crystal	space group	theory	static dielectric constant
KBeAs	Cmcm	DFT-HSE06	8.4